Calculated properties

At the scalar-relativistic r2SCAN level, the selenium–cadmium neutral-atom pair in isolation (lowest-energy state found, separate α and β spatial orbitals) shows a total spin squared ⟨S²⟩ at an interatomic distance of 0.7 Å of 0.59, a total spin squared ⟨S²⟩ at an interatomic distance of 0.8 Å of 0.00, a total spin squared ⟨S²⟩ at an interatomic distance of 0.9 Å of 0.00, a total spin squared ⟨S²⟩ at an interatomic distance of 1 Å of 0.00, a total spin squared ⟨S²⟩ at an interatomic distance of 1.1 Å of 0.00 and a total spin squared ⟨S²⟩ at an interatomic distance of 1.2 Å of 0.00.
According to r2SCAN+rVV10, the reaction Mo(C6H6)2 → Mo(C6H6)* + C6H6 at a full inhibitor layer of aniline (bound by aniline + OH* → C6H6N* + H2O; 4.5 per nm²), less one molecule per cell, on amorphous Al2O3 with 7.2 OH per nm² (1.11 nm² cell) (remark: not checked against measurements; a structure isn't fully relaxed; one patch of a glass that a learned potential made; the slab has a lower form) has a ΔE_rxn (separated reactants → separated products) of 1.54 eV.
According to r2SCAN+rVV10, atomic O adsorbed on hydroxylated anatase TiO2(001), with 4.7 terminal OH per nm² (coverage 0.78 per nm²) (remark: the real surface's reconstruction is left out; a bond of the surface opens) has a shortest bond from adsorbate O to surface Ti of 2.04 Å and a shortest O(ads)–O(surf) bond of 1.47 Å.
At the harmonic transition-state theory on RPBE//rev-vdW-DF2 level, the reaction CH3C(O)NCH2* + O* → CH3C(O)NCH* + OH* on Ir(111) shows a base-10 logarithm of the per-site forward rate constant in s⁻¹ at 200 °C and unit coverages of 0.1, a base-10 logarithm of the per-site forward rate constant in s⁻¹ at 300 °C and unit coverages of 2.4, a base-10 logarithm of the per-site forward rate constant in s⁻¹ at 400 °C and unit coverages of 4.0 and a log10 of the backward rate constant in site⁻¹ s⁻¹ at 300 °C and unit coverages of 5.6.